Simulation summary

| crystal | symmetry | case | theory | remark | vertical emission energy if radiative (hole capture at charge -5) [eV] |
|---|---|---|---|---|---|
| monoclinic HfO2 | P21/c | Tc on Hf's site, net spin 1 μB at charge -4 and 0 μB at charge -5 | HSE | one charge is never the lowest (negative U); the host also self-traps holes; such energies were too low in their lab check | 4.24 |